First-principles data

N vacancy near the interface of a Si<sub>3</sub>N<sub>4</sub> layer on the polar faces of GaN, 6.0 Å inside GaN from its N-polar (000-1) interface with Si<sub>3</sub>N<sub>4</sub> (interface 2), bonded to 4 Ga by TASK (remark: one site in one model; the same calculation in HSE06 missed its lab check) => ε(+1/0) − E<sub>VBM</sub>, GaN 2.54 eV, ε(0/-1) − E<sub>VBM</sub>, GaN 2.61 eV
N vacancy with added H near the interface of SiO<sub>2</sub> on the polar faces of GaN, depth 5.9 Å in the GaN, N-polar (000-1) face against SiO<sub>2</sub>, interface 2 by HSE (remark: one site in one model; the passivant doesn't stay bonded at the defect; this method missed its lab check) => ε(+2/0) − E<sub>VBM</sub>, GaN 2.25 eV